Calculated properties

1. Ba2LaTaO6 (R-3): HSE06+BSE (remark: doubtful) binding energy E_bind of the lowest momentum-direct exciton 0.839 eV, excitation energy of the lowest-lying bright excitonic state 4.696 eV, 589 nm refractive index with excitonic contributions included 2.129
2. pyrite-type zinc peroxide, (110) in-plane biaxial strain of +1%: G0W0+BSE binding energy E_bind of the lowest momentum-direct exciton 1.212 eV, 589 nm refractive index with excitonic contributions included 1.833
3. tetragonal Li₂KF₃ (I4/mmm): HSE06+BSE binding energy E_bind of the lowest momentum-direct exciton 1.774 eV, excitation energy of the lowest-lying bright excitonic state 7.617 eV, 589 nm refractive index with excitonic contributions included 1.473
4. YAlF6 (Fm-3m): HSE06+BSE binding energy E_bind of the lowest momentum-direct exciton 2.317 eV, excitation energy of the lowest-lying bright excitonic state 8.062 eV, 589 nm refractive index with excitonic contributions included 1.451
5. Zn3TaVO8 (Cmc21): HSE06+BSE binding energy E_bind of the lowest momentum-direct exciton 1.110 eV, excitation energy of the lowest-lying bright excitonic state 4.013 eV, 589 nm refractive index with excitonic contributions included 2.132
6. tetragonal HfCaN₂ (I-42d): HSE06+BSE binding energy E_bind of the lowest momentum-direct exciton 0.413 eV, excitation energy of the lowest-lying bright excitonic state 3.251 eV, 589 nm refractive index with excitonic contributions included 2.518
7. trigonal GaSnAgF₆ (P3), (0001) in-plane biaxial strain of +3%, no out-of-plane cell relaxation: HSE06+BSE binding energy E_bind of the lowest momentum-direct exciton 2.529 eV, excitation energy of the lowest-lying bright excitonic state 4.289 eV
8. cubic AgYCs₂Br₆ (Fm-3m): HSE06+BSE binding energy E_bind of the lowest momentum-direct exciton 1.093 eV, 589 nm refractive index with excitonic contributions included 2.003
9. Al2Te2ClBr (Cm): HSE06+BSE binding energy E_bind of the lowest momentum-direct exciton 0.986 eV
10. trigonal AsNO (P3₂): HSE06+BSE binding energy E_bind of the lowest momentum-direct exciton 0.502 eV, excitation energy of the lowest-lying bright excitonic state 3.574 eV, 589 nm refractive index with excitonic contributions included 2.154
11. monoclinic BeCsBrCl₂ (Cc), uniaxial strain ε = -1.2% along [100]: HSE06+BSE binding energy E_bind of the lowest momentum-direct exciton 0.845 eV, excitation energy of the lowest-lying bright excitonic state 5.620 eV, 589 nm refractive index with excitonic contributions included 1.779
12. tetragonal BaO2 (I4/mmm), +1.5% uniaxial strain along [110]: HSE06+BSE binding energy E_bind of the lowest momentum-direct exciton 0.722 eV, 589 nm refractive index with excitonic contributions included 1.921; vs experimental value: unstrained BaO2 (I4/mmm): refractive index = 1.85 (at 589 nm, greatest principal value)